Relaxed structures from a DFT study of a regular Ge-O bond near the interface of GeO2 on Ge(001)

They can include metastable forms and reference structures, such as a clean host or a free molecule. Learned potentials proposed many of the starting structures, and made any amorphous part.

A reaction's end (Ge124H8O64), relaxed in r2SCAN:
196
Lattice="11.3532 0 0 0 11.3532 0 0.4811 -0.3806 28.5721" pbc="T T T"
O 4.978 4.825 0.091
H 4.361 9.253 0.07
O 5.798 0.548 0.598
O 3.129 2.809 0.819
O 8.541 8.208 0.775
H 11.128 5.438 1.038
Ge 7.198 1.366 1.34
Ge 2.014 7.43 1.267
Ge 9.734 9.456 1.267
Ge 1.946 1.634 1.464
Ge 4.25 4.018 1.495
Ge 10.163 4.365 1.538
Ge 3.844 9.159 1.487
Ge 7.416 7.098 1.659
Ge 0.165 8.389 2.628
Ge 8.589 11.17 2.639
Ge 2.913 5.624 2.733
Ge 3.033 11.168 2.718
Ge 0.148 2.742 2.757
Ge 5.878 2.785 2.83
Ge 5.703 8.342 2.863
Ge 8.708 5.587 3.028
Ge 10.036 1.251 4.085
Ge 1.484 9.867 4.139
Ge 4.459 1.251 4.163
Ge 1.518 4.193 4.186
Ge 7.158 9.852 4.162
Ge 7.219 4.163 4.316
Ge 4.356 6.895 4.273
Ge 10.182 7.047 4.253
Ge 2.978 2.717 5.528
Ge 8.663 2.676 5.595
Ge 2.915 8.408 5.573
Ge 8.637 8.449 5.561
Ge 11.426 11.243 5.585
Ge 5.768 5.535 5.711
Ge 0.159 5.578 5.673
Ge 5.82 11.245 5.653
Ge 1.522 1.328 6.961
Ge 10.053 4.134 7.018
Ge 7.223 7.023 7.003
Ge 4.352 9.816 7.004
Ge 10.017 9.838 7.038
Ge 7.237 1.302 7.057
Ge 4.343 4.095 7.062
Ge 1.556 6.997 7.069
Ge 2.924 -0.1 8.386
Ge 11.478 2.727 8.428
Ge 8.613 5.573 8.401
Ge 5.785 8.412 8.431
Ge 11.439 8.398 8.439
Ge 8.623 -0.111 8.489
Ge 5.786 2.702 8.455
Ge 2.951 5.554 8.478
Ge 4.325 1.298 9.842
Ge 7.197 4.17 9.824
Ge 1.524 9.828 9.814
Ge 10.068 1.314 9.868
Ge 1.508 4.139 9.888
Ge 4.388 6.984 9.868
Ge 10.007 6.973 9.855
Ge 7.172 9.827 9.89
Ge 8.631 2.776 11.222
Ge 2.944 8.428 11.24
Ge 5.701 -0.116 11.274
Ge 11.485 -0.135 11.259
Ge 2.935 2.712 11.298
Ge 5.781 5.543 11.278
Ge 11.416 5.559 11.282
Ge 8.595 8.391 11.29
Ge 7.135 1.389 12.562
Ge 1.506 7.016 12.629
Ge 1.54 1.247 12.715
Ge 10.012 4.139 12.727
Ge 4.338 4.159 12.717
Ge 7.163 6.964 12.707
Ge 4.287 9.841 12.745
Ge 10.059 9.816 12.671
Ge 8.557 -0.036 13.885
Ge 11.449 2.646 14.076
Ge 5.769 2.725 14.11
Ge 2.873 5.604 14.071
Ge 8.598 5.585 14.142
Ge 5.691 8.374 14.095
Ge 11.51 8.406 14.124
Ge 2.889 -0.129 14.279
Ge 7.228 9.84 15.27
Ge 9.957 1.226 15.429
Ge 1.51 4.094 15.443
Ge 7.147 4.174 15.544
Ge 10.111 6.949 15.521
Ge 4.457 1.252 15.614
Ge 4.167 7.078 15.568
Ge 1.424 9.807 15.777
Ge 9.039 8.876 16.54
Ge 8.809 2.893 16.787
Ge 3.242 3.03 16.828
Ge 5.518 5.511 16.804
Ge 10.696 10.713 16.827
Ge 11.268 5.257 16.862
Ge 5.975 11.126 16.861
O 9.943 4.152 17.254
Ge 2.865 8.429 17.276
O 4.303 4.341 17.375
H 6.876 0.619 17.761
O 8.279 8.691 18.139
H 0.521 5.579 18.207
O 6.207 6.42 18.162
O 8.354 2.235 18.377
O 2.484 2.53 18.381
Ge 4.653 9.743 18.367
O 10.348 -0.069 18.477
O 2.027 7.41 18.535
H 0.98 1.337 18.926
O 4.012 -0.201 19.249
O 10.596 7.407 19.292
Ge 9.112 8.321 19.637
O 5.46 8.775 19.627
O 0.973 9.706 19.559
Ge 6.266 7.228 19.713
Ge 0.862 7.976 19.739
O 0.694 1.11 19.827
O 7.328 4.341 19.841
Ge 8.562 3.088 19.884
Ge 2.929 3.04 20.008
O 4.534 3.649 19.955
O 10.197 3.679 19.983
Ge 10.983 10.748 20.072
H 1.521 1.068 20.378
O 7.87 7.377 20.416
O 9.591 9.707 20.546
O 1.667 4.093 20.584
Ge 5.841 4.468 20.762
Ge 4.139 0.275 20.915
O 5.476 6.162 20.892
O 2.931 1.569 21.013
O 8.238 2.027 21.248
Ge 11.397 3.847 21.237
O 5.746 0.825 21.292
O 1.205 7.558 21.406
O 11.329 -0.271 21.776
O 3.637 10.266 21.861
O 10.985 5.295 22.09
Ge 6.732 1.991 22.153
O 6.066 3.615 22.267
O 11.32 2.569 22.363
O 5.75 8.403 22.585
Ge 0.448 6.687 22.731
Ge 11.345 0.954 22.98
Ge 4.488 9.497 23.172
O 10.46 7.489 23.565
O 3.5 2.786 23.701
O 7.732 6.387 23.736
O 7 1.565 23.797
O 1.751 6.251 23.826
Ge 6.16 7.178 23.799
O 1.489 0.816 23.882
O 4.714 6.149 23.974
O 9.994 0.889 24.054
H 4.015 3.502 24.093
O 3.265 8.633 24.069
O 5.084 10.832 24.129
Ge 3.212 6.943 24.52
Ge 9.282 6.689 24.612
O 7.997 10.394 24.642
Ge 6.609 0.107 24.658
Ge 2.203 2.18 24.702
O 1.033 3.466 24.914
O 10.085 5.214 25.119
O 6.088 8.258 25.189
Ge 9.479 -0.215 25.305
O 10.636 9.836 25.454
Ge 11.273 4.256 25.989
O 8.8 7.648 26.018
O 2.885 1.537 26.181
O 6.426 0.669 26.309
O 3.098 6.702 26.252
Ge 7.154 8.012 26.54
O 1.793 10.095 26.546
H 9.22 0.512 26.598
O 10.39 2.98 26.814
Ge 11.572 9.4 26.849
O 0.455 7.676 26.855
Ge 2.697 0.1 27.139
O 0.898 5.064 27.21
O 6.429 6.6 27.261
Ge 1.752 6.604 27.399
O 6.983 9.456 27.517
O 4.24 10.711 27.495
O 8.107 4.341 27.646
Ge 5.972 10.915 27.57
Ge 9.353 3.231 28.217
O 10.759 9.864 28.34
Ge 6.934 5.396 28.435
O 1.776 0.554 28.558
O 8.597 1.665 28.553

A reaction's end (Ge124H8O64), relaxed in r2SCAN:
196
Lattice="11.3532 0 0 0 11.3532 0 0.4811 -0.3806 28.5721" pbc="T T T"
O 8.129 2.087 0.019
O 4.97 4.877 0.11
H 4.365 9.274 0.068
O 5.805 0.578 0.581
O 3.146 2.837 0.818
O 8.569 8.239 0.779
H 11.13 5.475 1.048
Ge 2.044 7.451 1.295
Ge 9.773 9.464 1.306
Ge 7.2 1.381 1.352
Ge 1.946 1.671 1.446
Ge 4.262 4.043 1.506
Ge 3.861 9.188 1.491
Ge 10.17 4.411 1.577
Ge 7.436 7.133 1.658
Ge 8.604 11.188 2.642
Ge 0.189 8.391 2.658
Ge 3.034 11.195 2.7
Ge 0.162 2.772 2.762
Ge 5.889 2.803 2.835
Ge 2.933 5.643 2.752
Ge 5.723 8.372 2.863
Ge 8.714 5.629 3.05
Ge 10.055 1.271 4.081
Ge 1.508 9.885 4.137
Ge 4.465 1.268 4.155
Ge 1.537 4.21 4.196
Ge 7.179 9.872 4.167
Ge 7.236 4.179 4.316
Ge 4.383 6.916 4.274
Ge 10.201 7.065 4.278
Ge 2.999 2.732 5.528
Ge 8.684 2.693 5.59
Ge 2.939 8.428 5.569
Ge 8.658 8.472 5.568
Ge 0.094 11.256 5.574
Ge 5.833 11.264 5.646
Ge 5.789 5.55 5.708
Ge 0.177 5.588 5.682
Ge 1.547 1.33 6.947
Ge 7.259 1.317 7.047
Ge 10.076 4.14 7.019
Ge 7.249 7.032 6.994
Ge 4.378 9.827 6.999
Ge 10.045 9.857 7.032
Ge 4.37 4.106 7.056
Ge 1.581 7.014 7.062
Ge 2.951 -0.09 8.378
Ge 0.151 2.719 8.41
Ge 5.816 2.715 8.45
Ge 8.637 5.583 8.392
Ge 5.812 8.418 8.416
Ge 11.463 8.413 8.432
Ge 8.65 -0.097 8.474
Ge 2.978 5.567 8.461
Ge 4.362 1.299 9.83
Ge 1.546 4.125 9.848
Ge 7.228 4.182 9.819
Ge 10.032 6.981 9.841
Ge 1.55 9.841 9.804
Ge 10.09 1.322 9.858
Ge 4.418 6.99 9.85
Ge 7.209 9.829 9.862
Ge 5.752 -0.12 11.249
Ge 11.509 -0.124 11.248
Ge 8.661 2.785 11.215
Ge 11.443 5.528 11.221
Ge 2.976 8.433 11.213
Ge 2.982 2.726 11.275
Ge 5.808 5.553 11.269
Ge 8.614 8.396 11.277
Ge 7.172 1.388 12.549
Ge 1.549 6.955 12.54
Ge 10.085 9.812 12.65
Ge 1.579 1.272 12.678
Ge 10.057 4.145 12.71
Ge 4.392 4.152 12.715
Ge 7.18 6.971 12.706
Ge 4.347 9.831 12.707
Ge 8.596 -0.02 13.883
Ge 2.912 5.601 14.038
Ge 11.535 8.309 14
Ge 5.817 2.712 14.119
Ge 11.515 2.677 14.066
Ge 8.623 5.58 14.117
Ge 5.697 8.361 14.117
Ge 2.969 -0.105 14.185
Ge 7.228 9.866 15.252
Ge 10.012 1.279 15.407
Ge 1.568 4.132 15.454
Ge 10.123 6.947 15.492
Ge 1.502 9.742 15.499
Ge 4.461 1.271 15.62
Ge 7.205 4.169 15.551
Ge 4.152 7.039 15.602
Ge 9.08 8.923 16.459
Ge 10.862 10.644 16.517
Ge 8.92 2.938 16.813
Ge 5.544 5.464 16.814
Ge 5.989 -0.196 16.863
Ge 3.266 3.049 16.883
Ge 11.317 5.309 16.859
Ge 2.821 8.522 17.232
O 10.087 4.136 17.367
O 4.421 4.259 17.518
H 6.894 0.66 17.748
O 6.336 6.452 18.061
O 8.345 8.894 18.085
H 0.58 5.78 18.162
O 11.205 10.624 18.249
O 2.409 2.49 18.337
Ge 4.63 9.766 18.323
O 8.526 2.148 18.358
O 1.938 7.78 18.639
H 11.224 0.142 18.699
O 3.817 11.06 19.222
O 10.579 7.631 19.409
O 6.72 3.891 19.506
Ge 6.258 7.218 19.635
Ge 9.06 8.482 19.617
O 5.416 8.749 19.553
Ge 8.211 2.99 19.855
Ge 2.498 2.918 20.029
Ge 0.837 8.083 19.97
O 11.142 0.863 20.229
O 3.813 3.991 20.33
O 9.545 4.002 20.334
O 7.855 7.437 20.324
H 0.737 1.011 20.422
O 1.017 3.706 20.464
Ge 5.468 4.4 20.645
O 9.273 9.921 20.58
O 0.855 9.686 20.652
O 5.463 6.135 20.767
Ge 3.808 0.203 20.885
O 2.51 1.399 20.938
Ge 10.792 10.653 21.007
O 7.89 1.826 21.114
O 5.337 0.938 21.256
Ge 10.899 3.724 21.408
O 1.252 7.085 21.351
O 3.523 10.164 21.872
Ge 6.449 1.979 22.097
O 5.92 3.651 22.162
O 10.531 2.427 22.482
O 10.937 5.093 22.462
O 5.729 8.363 22.55
O 10.676 10.92 22.709
Ge 0.473 6.531 22.819
Ge 4.469 9.457 23.151
Ge 11.032 1.096 23.463
O 10.52 7.473 23.584
O 6.846 1.595 23.726
O 3.455 2.898 23.651
O 7.765 6.413 23.728
O 1.398 1.042 23.784
Ge 6.175 7.164 23.78
H 4.011 3.607 24
O 4.744 6.119 23.986
O 1.775 6.197 23.95
O 3.275 8.593 24.087
O 5.079 10.803 24.08
Ge 6.573 0.139 24.628
Ge 9.298 6.731 24.631
Ge 3.254 6.914 24.567
O 8.012 10.499 24.634
Ge 2.191 2.3 24.69
O 10.051 1.157 24.887
O 0.948 3.515 24.902
O 6.081 8.267 25.153
O 10.047 5.292 25.288
Ge 9.362 -0.27 25.644
O 10.569 9.818 25.566
O 8.775 7.713 26.009
O 2.91 1.596 26.122
Ge 11.282 4.322 26.06
O 6.37 0.701 26.279
O 3.195 6.719 26.308
Ge 7.122 8.034 26.523
O 1.776 10.2 26.474
O 10.452 3.054 26.934
O 0.551 7.701 26.865
Ge 11.621 9.415 26.881
H 8.96 0.096 27.042
Ge 2.685 0.181 27.11
O 0.997 5.082 27.234
O 6.418 6.623 27.258
Ge 1.832 6.625 27.435
O 6.934 9.485 27.487
O 4.207 10.773 27.519
Ge 5.941 10.955 27.557
O 8.092 4.355 27.671
Ge 9.352 3.282 28.277
Ge 6.933 5.433 28.443
O 10.892 9.866 28.419
O 1.762 0.65 28.519

A reaction's end (Ge124H8O64), relaxed in r2SCAN:
196
Lattice="11.3532 0 0 0 11.3532 0 0.4811 -0.3806 28.5721" pbc="T T T"
O 5.033 4.819 0.081
H 4.42 9.245 0.06
O 5.827 0.531 0.584
O 3.176 2.81 0.812
O 8.593 8.213 0.762
H 11.187 5.409 1.039
Ge 9.776 9.472 1.25
Ge 7.238 1.358 1.298
Ge 2.049 7.444 1.252
Ge 1.997 1.634 1.46
Ge 4.298 4.02 1.483
Ge 10.211 4.342 1.523
Ge 3.895 9.159 1.474
Ge 7.47 7.098 1.638
Ge 0.212 8.405 2.616
Ge 8.632 11.177 2.623
Ge 2.959 5.631 2.712
Ge 3.092 11.168 2.705
Ge 0.202 2.737 2.756
Ge 5.936 2.783 2.805
Ge 5.759 8.341 2.848
Ge 8.764 5.584 3.006
Ge 10.091 1.246 4.074
Ge 4.523 1.251 4.146
Ge 1.544 9.87 4.127
Ge 7.214 9.851 4.149
Ge 1.577 4.195 4.174
Ge 10.24 7.047 4.233
Ge 7.279 4.159 4.295
Ge 4.412 6.892 4.255
Ge 3.046 2.719 5.511
Ge 8.701 8.449 5.546
Ge 8.726 2.678 5.58
Ge 2.978 8.409 5.557
Ge 0.135 11.244 5.572
Ge 5.883 11.247 5.642
Ge 5.83 5.532 5.69
Ge 0.222 5.583 5.658
Ge 1.591 1.328 6.943
Ge 7.308 1.302 7.044
Ge 4.416 4.092 7.048
Ge 10.121 4.134 7.003
Ge 7.288 7.018 6.983
Ge 4.418 9.814 6.99
Ge 10.088 9.836 7.025
Ge 1.625 6.997 7.055
Ge 2.993 -0.1 8.371
Ge 0.202 2.728 8.411
Ge 5.865 2.703 8.445
Ge 8.684 5.574 8.385
Ge 0.161 8.401 8.429
Ge 5.858 8.41 8.414
Ge 8.699 -0.109 8.474
Ge 3.028 5.555 8.46
Ge 4.406 1.29 9.824
Ge 7.279 4.171 9.818
Ge 10.082 6.974 9.838
Ge 1.602 9.829 9.809
Ge 10.149 1.316 9.853
Ge 1.592 4.138 9.87
Ge 4.467 6.982 9.855
Ge 7.253 9.821 9.87
Ge 8.726 2.782 11.215
Ge 3.033 8.43 11.231
Ge 0.205 -0.135 11.252
Ge 5.789 -0.124 11.255
Ge 3.028 2.712 11.275
Ge 5.866 5.549 11.272
Ge 11.501 5.563 11.255
Ge 8.672 8.388 11.28
Ge 7.231 1.379 12.535
Ge 1.589 7.012 12.607
Ge 1.631 1.25 12.685
Ge 4.435 4.149 12.702
Ge 10.114 4.155 12.718
Ge 7.248 6.968 12.712
Ge 4.398 9.823 12.739
Ge 10.132 9.81 12.668
Ge 8.623 -0.047 13.888
Ge 2.958 5.593 14.04
Ge 5.887 2.716 14.085
Ge 11.571 2.671 14.054
Ge 8.7 5.602 14.143
Ge 5.792 8.368 14.134
Ge 11.589 8.393 14.109
Ge 3.003 -0.121 14.227
Ge 7.313 9.856 15.335
Ge 10.056 1.257 15.365
Ge 1.623 4.109 15.451
Ge 7.257 4.173 15.532
Ge 4.554 1.258 15.565
Ge 4.246 7.023 15.565
Ge 10.2 6.963 15.555
Ge 1.575 9.785 15.704
Ge 9.164 8.923 16.596
Ge 10.895 10.745 16.696
Ge 8.94 2.912 16.782
Ge 3.369 3.008 16.805
Ge 5.613 5.46 16.807
Ge 5.993 -0.22 16.898
Ge 11.372 5.256 16.876
O 10.106 4.103 17.342
Ge 2.937 8.386 17.253
O 4.489 4.238 17.463
H 6.871 0.646 17.802
O 6.375 6.448 18.074
O 2.653 2.28 18.247
H 0.66 5.611 18.19
O 8.438 8.821 18.215
O 10.781 0.155 18.402
O 8.582 2.113 18.357
Ge 4.659 9.721 18.382
H 10.1 0.86 18.471
O 2.07 7.418 18.525
O 10.623 7.281 19.333
O 0.763 9.669 19.332
O 3.819 11.003 19.261
O 6.731 3.864 19.498
O 5.527 8.746 19.591
Ge 6.311 7.186 19.665
Ge 0.868 7.971 19.703
Ge 9.189 8.246 19.694
Ge 2.557 2.878 19.883
Ge 8.213 2.956 19.864
O 0.996 3.647 19.98
O 3.773 4.084 20.186
Ge 10.975 10.746 20.235
O 9.537 3.944 20.38
O 7.904 7.308 20.394
O 10.101 0.948 20.605
Ge 5.434 4.378 20.596
O 9.664 9.614 20.657
O 5.485 6.109 20.775
Ge 3.79 0.18 20.916
O 2.675 1.526 20.984
H 9.252 0.785 21.051
O 7.8 1.858 21.157
Ge 11.081 3.765 21.187
O 5.39 0.746 21.332
O 1.226 7.639 21.386
O 0.743 11.049 21.573
O 3.468 10.142 21.898
O 11.114 5.294 21.989
Ge 6.347 1.945 22.139
O 5.758 3.591 22.127
O 11.382 2.616 22.442
O 5.691 8.373 22.566
Ge 11.503 0.887 22.712
Ge 0.483 6.692 22.678
Ge 4.432 9.465 23.177
O 9.974 0.329 23.343
O 10.465 7.468 23.497
O 3.454 2.673 23.64
O 7.729 6.389 23.69
O 6.814 1.596 23.762
O 1.764 6.249 23.788
Ge 6.148 7.16 23.778
H 3.869 3.518 23.854
O 1.306 0.844 24.041
O 4.713 6.118 23.972
O 5.022 10.803 24.132
O 3.27 8.606 24.155
Ge 3.212 6.905 24.533
Ge 6.535 0.119 24.646
Ge 9.286 6.687 24.557
O 7.931 10.423 24.583
Ge 2.16 2.199 24.714
Ge 9.518 -0.201 24.941
O 1.154 3.603 24.977
O 10.087 5.206 25.061
O 6.095 8.242 25.166
O 10.541 9.826 25.446
H 9.431 0.904 25.968
Ge 11.283 4.308 25.983
O 8.811 7.631 25.975
O 2.898 1.572 26.179
O 6.404 0.666 26.304
O 3.082 6.624 26.257
Ge 7.172 8.007 26.507
O 1.745 10.187 26.479
O 10.423 2.991 26.775
O 0.482 7.747 26.817
Ge 11.544 9.465 26.808
Ge 2.7 0.131 27.121
O 6.463 6.594 27.245
O 0.795 5.149 27.263
Ge 1.732 6.644 27.398
O 6.982 9.444 27.491
O 4.228 10.707 27.499
O 8.161 4.34 27.639
Ge 5.967 10.899 27.559
Ge 9.398 3.212 28.193
O 10.775 9.903 28.33
Ge 6.983 5.396 28.416
O 8.633 1.644 28.503
O 1.802 0.563 28.564

A reaction's end (Ge124H8O64), relaxed in r2SCAN:
196
Lattice="11.3532 0 0 0 11.3532 0 0.4811 -0.3806 28.5721" pbc="T T T"
O 5.001 4.819 0.113
H 4.345 9.3 0.069
O 5.788 0.55 0.593
O 3.156 2.812 0.828
O 8.572 8.219 0.783
H 11.148 5.414 1.024
Ge 7.209 1.358 1.321
Ge 2.03 7.436 1.279
Ge 9.757 9.466 1.302
Ge 1.972 1.637 1.469
Ge 4.273 4.017 1.518
Ge 10.183 4.348 1.538
Ge 3.863 9.17 1.496
Ge 7.449 7.105 1.664
Ge 2.936 5.627 2.747
Ge 0.19 8.391 2.653
Ge 3.055 11.171 2.732
Ge 8.601 11.178 2.654
Ge 0.177 2.741 2.771
Ge 5.911 2.779 2.837
Ge 5.732 8.348 2.865
Ge 8.74 5.587 3.031
Ge 10.065 1.251 4.097
Ge 4.491 1.249 4.177
Ge 1.548 4.193 4.205
Ge 1.516 9.867 4.159
Ge 7.186 9.851 4.181
Ge 7.255 4.16 4.322
Ge 4.389 6.898 4.28
Ge 10.214 7.04 4.272
Ge 3.017 2.718 5.547
Ge 8.702 2.679 5.609
Ge 2.955 8.41 5.589
Ge 8.673 8.449 5.582
Ge 0.106 11.245 5.6
Ge 5.806 5.535 5.717
Ge 0.196 5.577 5.697
Ge 5.854 11.246 5.675
Ge 1.562 1.323 6.979
Ge 10.094 4.128 7.04
Ge 7.261 7.015 7.021
Ge 4.394 9.811 7.027
Ge 7.283 1.302 7.074
Ge 4.392 4.095 7.08
Ge 1.602 6.998 7.089
Ge 10.063 9.839 7.059
Ge 2.97 -0.103 8.408
Ge 8.659 5.57 8.422
Ge 8.674 -0.107 8.511
Ge 0.171 2.722 8.451
Ge 5.843 2.705 8.478
Ge 3.004 5.556 8.498
Ge 5.829 8.405 8.455
Ge 11.494 8.405 8.465
Ge 4.385 1.288 9.857
Ge 10.117 1.317 9.904
Ge 1.566 4.133 9.901
Ge 7.254 4.171 9.86
Ge 4.437 6.98 9.905
Ge 10.064 6.97 9.869
Ge 1.582 9.83 9.853
Ge 7.233 9.816 9.902
Ge 5.769 -0.13 11.285
Ge 11.539 -0.132 11.296
Ge 3.003 2.71 11.307
Ge 8.695 2.789 11.272
Ge 5.841 5.545 11.319
Ge 11.48 5.558 11.289
Ge 3.002 8.427 11.288
Ge 8.654 8.38 11.309
Ge 7.192 1.375 12.581
Ge 1.612 1.261 12.732
Ge 4.399 4.143 12.745
Ge 1.554 6.999 12.663
Ge 10.118 9.793 12.697
Ge 10.095 4.171 12.77
Ge 7.235 6.962 12.75
Ge 4.386 9.825 12.78
Ge 8.619 -0.052 13.896
Ge 5.826 2.696 14.136
Ge 11.562 2.696 14.105
Ge 2.94 5.594 14.098
Ge 8.679 5.611 14.207
Ge 5.792 8.368 14.168
Ge 11.544 8.366 14.168
Ge 2.982 -0.126 14.265
Ge 7.328 9.856 15.35
Ge 10.062 1.233 15.368
Ge 1.598 4.136 15.535
Ge 7.241 4.128 15.543
Ge 4.261 7.016 15.609
Ge 4.496 1.246 15.654
Ge 10.138 6.988 15.674
Ge 1.565 9.764 15.713
Ge 9.163 9.01 16.699
Ge 10.935 10.786 16.732
Ge 8.911 2.837 16.776
Ge 5.621 5.422 16.829
Ge 3.315 3.019 16.918
Ge 6.005 11.119 16.904
Ge 11.311 5.256 16.963
O 10.043 4.07 17.293
Ge 2.94 8.381 17.279
O 4.492 4.222 17.514
H 6.863 0.627 17.826
O 6.42 6.395 18.091
O 10.979 0.214 18.348
O 8.465 2.1 18.337
H 0.489 5.535 18.35
O 8.393 9.146 18.308
O 2.53 2.45 18.408
Ge 4.718 9.684 18.4
O 2.012 7.357 18.471
O 10.599 7.671 19.248
O 4.049 11.081 19.277
O 6.776 3.882 19.557
O 5.534 8.66 19.613
O 1.333 9.709 19.577
Ge 6.431 7.152 19.663
Ge 0.91 7.999 19.703
Ge 8.279 2.99 19.819
Ge 9.132 8.614 19.812
Ge 11.361 10.817 19.867
Ge 2.656 2.983 20.064
O 9.697 3.943 20.144
O 3.88 4.208 20.256
O 8.069 7.291 20.289
O 1.183 3.787 20.51
O 10.096 9.874 20.617
Ge 5.54 4.41 20.701
Ge 4.036 0.24 20.928
O 5.697 6.134 20.903
O 0.418 0.728 20.971
O 3.001 1.622 21.096
O 7.733 9.797 21.062
O 8.065 1.916 21.186
Ge 10.992 3.869 21.308
O 5.654 0.653 21.445
O 1.2 7.558 21.381
H 7.054 9.343 21.594
H 8.316 10.285 21.66
O 3.516 10.259 21.921
Ge 6.596 1.941 22.14
O 10.868 5.386 22.122
O 5.881 3.537 22.181
Ge 11.335 1.061 22.628
O 10.727 2.691 22.562
O 5.733 8.486 22.603
Ge 0.41 6.736 22.717
O 10.117 -0.049 23.17
Ge 4.43 9.547 23.215
O 10.44 7.57 23.571
O 3.428 2.842 23.661
O 7.713 6.449 23.678
O 1.315 0.968 23.756
O 6.999 1.587 23.787
O 1.705 6.29 23.817
Ge 6.125 7.194 23.776
O 4.671 6.177 23.91
H 3.929 3.57 24.048
O 3.244 8.651 24.12
O 5.038 10.854 24.205
Ge 3.175 6.95 24.516
O 7.946 10.394 24.518
Ge 2.113 2.253 24.637
Ge 9.252 6.736 24.586
Ge 6.585 0.141 24.664
Ge 9.558 -0.266 24.828
O 0.994 3.569 24.881
O 10.034 5.255 25.098
O 6.038 8.236 25.192
O 10.47 9.794 25.542
H 9.539 1.01 25.643
Ge 11.229 4.32 25.978
O 8.748 7.641 26.014
O 2.791 1.566 26.094
O 3.077 6.675 26.242
O 6.49 0.668 26.325
Ge 7.108 8 26.542
O 1.694 10.22 26.454
O 10.377 3.009 26.785
O 0.472 7.745 26.859
Ge 11.528 9.46 26.867
Ge 2.663 0.155 27.099
O 0.835 5.123 27.213
O 6.406 6.588 27.279
Ge 1.736 6.637 27.405
O 4.215 10.762 27.427
O 6.931 9.447 27.509
Ge 5.952 10.923 27.565
O 8.118 4.339 27.661
Ge 9.36 3.215 28.216
O 10.801 9.906 28.4
O 1.791 0.595 28.548
O 8.608 1.641 28.523
Ge 6.949 5.397 28.451
